Calculated properties

ordered In₀.₅Ga₀.₅P₀.₅Sb₀.₅ (P3m1, no. 156)
functional: r2SCAN+D3(BJ)
D(E) averaged from about 0.2 eV below to about 0.2 eV above EF: 0.132 states/eV per atom

Ga₃Sb₂As (P3m1, no. 156)
functional: PBEsol
D(E) averaged from about 0.2 eV below to about 0.2 eV above EF: 0.030 states/eV per atom

MoReSTe₃ (P3m1, no. 156), at 2 GPa
functional: r2SCAN+rVV10
D(E) averaged from about 0.2 eV below to about 0.2 eV above EF: 0.537 states/eV per atom

rhombohedral Bi (R3̄m, no. 166), -1.5% uniaxial strain along [1-100]
functional: PW91
remark: doubtful
D(E) averaged from about 0.2 eV below to about 0.2 eV above EF: 0.081 states/eV per atom

B11 TiAg (P4/nmm, no. 129), -0.75% biaxial strain in the (001) plane
functional: PBE
D(E) averaged from about 0.2 eV below to about 0.2 eV above EF: 0.513 states/eV per atom
strain energy: 1.186 meV per atom
half-trace of the in-plane stress tensor (compression negative): -1.089 GPa

Hg₃Sb (Pmmm, no. 47), at 2 GPa
functional: SCAN
D(E) averaged from about 0.2 eV below to about 0.2 eV above EF: 0.395 states/eV per atom
⟨vF⟩: 9.423 10⁵ m/s

Ag₃Cu₃Al₂ (R3̄m, no. 166), -3.6% biaxial strain in the (0001) plane, other dimensions held
functional: PBEsol
remark: doubtful: the k-mesh, or the interpolation on it, may be too coarse
D(E) averaged from about 0.2 eV below to about 0.2 eV above EF: 0.262 states/eV per atom

Sc₂TaBiN₄ (P6̄m2, no. 187)
functional: PW91
D(E) averaged from about 0.2 eV below to about 0.2 eV above EF: 0.278 states/eV per atom

FeLi3 (Pm-3m)
functional: PBEsol
D(E) averaged from about 0.2 eV below to about 0.2 eV above EF: 1.354 states/eV per atom
⟨vF⟩: 1.854 10⁵ m/s
spin polarisation near the Fermi level: -71.03 %
maximum spin magnetic moment on a single atom: 2.881 μB

ε-TiH₂ (I4/mmm, no. 139), -0.8% biaxial strain in the (001) plane
functional: vdW-DF2
D(E) averaged from about 0.2 eV below to about 0.2 eV above EF: 0.630 states/eV per atom
⟨vF⟩: 1.840 10⁵ m/s
strain energy: 0.570 meV per atom
half-trace of the in-plane stress tensor (compression negative): -0.247 GPa

NbW₂S₆, ultrathin sheet, -1% biaxial strain in its plane
functional: PBEsol
D(E) averaged from about 0.2 eV below to about 0.2 eV above EF: 0.401 states/eV per atom
strain energy: 3.421 meV per atom
average in-plane stress σ2D (+ tensile, − compressive): -1.706 N/m

Co₃Ni₄Cu₃ (P3m1, no. 156), -1% biaxial strain in the (0001) plane
functional: vdW-DF
D(E) averaged from about 0.2 eV below to about 0.2 eV above EF: 0.908 states/eV per atom
spin polarisation near the Fermi level: -58.13 %
maximum spin magnetic moment on a single atom: 1.618 μB

In (I4/mmm)
functional: PBEsol
D(E) averaged from about 0.2 eV below to about 0.2 eV above EF: 0.445 states/eV per atom
⟨vF⟩: 15.43 10⁵ m/s

Pd4GeSn (P-6m2)
functional: PBE
D(E) averaged from about 0.2 eV below to about 0.2 eV above EF: 0.464 states/eV per atom

PdNiCu₄Ga₄ (P4mm, no. 99)
functional: PW91
remark: doubtful: the k-mesh, or the interpolation on it, may be too coarse
D(E) averaged from about 0.2 eV below to about 0.2 eV above EF: 0.422 states/eV per atom

PbGe₇ (P3m1, no. 156), +2% uniaxial strain along [0001], other dimensions held
functional: AM05+SOC
D(E) averaged from about 0.2 eV below to about 0.2 eV above EF: 0.158 states/eV per atom